DFT results

## LaYIn2 [#47]
r²SCAN results
states at the Fermi level per eV per atom of its element (La 5d): 0.66
states at the Fermi level per eV per atom of its element (La 4f): 0.10
states at the Fermi level per eV per atom of its element (Y 4d): 0.72
states at the Fermi level per eV per atom of its element (In 5s): 0.043
states at the Fermi level per eV per atom of its element (In 5p): 0.26